| Formula | System | Method | Remark | Shift in adsorption energy vs. the clean surface (positive if weaker) [eV] |
|---|---|---|---|---|
| Ru(PhEt)(chd) adsorbed on Ru(0001) precovered with 7.5 NH per nm² | 1.59 nm² cell, PhEt: ethylbenzene, chd: 1,3-cyclohexadiene | r²SCAN+rVV10//rev-vdW-DF2 | the same calculation in rev-vdW-DF2 missed its lab check on clean surfaces; it binds differently on the clean surface | 1.18 |
| MoO$_2$Cl$_2$ on NH-precovered Mo(110) (10.7 NH/nm²) | lateral cell area: 1.12 nm² | RPBE//rev-vdW-DF2 | the same calculation in rev-vdW-DF2 missed its lab check on clean surfaces; the layer rearranges into a higher form than its reference, and a lower one may exist; it may split as it lands | 2.44 |
| Ti(N(CH3)2)2Cl2 adsorbed on Si-terminated C54-TiSi2(111) precovered with 17.6 Si per nm² | 1.36 nm² cell | rev-vdW-DF2 | this method missed its lab check on clean surfaces; the surface itself rearranges; the layer rearranges into a lower form than its reference; the layer has a lower arrangement that the search missed; the search may have missed a lower arrangement of the layer; it binds differently on the clean surface | 0.94 |
| HCO on CHC-precovered Rh(111) (4.0 CHC/nm²) | lateral cell area: 1.01 nm² | optB88-vdW//rev-vdW-DF2 | the same calculation in rev-vdW-DF2 missed its lab check on clean surfaces; the surface itself rearranges; the layer rearranges into a lower form than its reference; an adsorbed state may be short-lived | 0.04 |
| SiH$_3$SiH$_2$SiH$_2$* on Si-terminated CoSi$_2$(111) precovered by CH$_2$CHCH$_2$* at 6.3 nm⁻² | lateral cell area: 1.12 nm² | RPBE//rev-vdW-DF2 | the same calculation in rev-vdW-DF2 missed its lab check on clean surfaces; the surface itself rearranges; the layer rearranges into a higher form than its reference, and a lower one may exist; an adsorbed state may be short-lived; a pose with a barely broken bond is lower; the search may have missed a lower arrangement of the layer | 2.56 |
| adsorbed Al(CH$_3$)$_3$ on NiAl(110) (mixed Al/Ni termination, CH$_2$CHCH$_2$ precoverage 3.2 nm⁻²) | lateral cell area: 0.94 nm² | RPBE//rev-vdW-DF2 | the same calculation in rev-vdW-DF2 missed its lab check on clean surfaces; it binds differently on the clean surface | 0.86 |
| NH$_3$ adsorbate on Ir(111) precovered with ethylcyclopentadienyl at an areal density of 1.9 nm⁻² | lateral cell area: 1.61 nm² | r²SCAN+rVV10//rev-vdW-DF2 | the same calculation in rev-vdW-DF2 missed its lab check on clean surfaces; the clean surface's cell may differ in width | 0.41 |
| Al(C2H5)3 adsorbed on Al-terminated θ-CuAl2(001) precovered with 2.2 dmap per nm² | 1.83 nm² cell, dmap: 1-dimethylamino-2-propoxide | optB88-vdW//rev-vdW-DF2 | the same calculation in rev-vdW-DF2 missed its lab check on clean surfaces; the surface itself rearranges; it may split as it lands; the clean surface's cell may differ in width; it binds differently on the clean surface | 0.02 |